Task: estimate the HSE06, with r2SCAN's spin-orbit correction result for Ag2BeSnTe4 [I-4] (wavelength: 850, thickness: 800, diameter: 10, bias: 2.8, gap: HSE06, bands: hse06, electron mobility: 1100) (remark: with an input set by hand).
Answer: calculated band gap in the photodiode 0.93 eV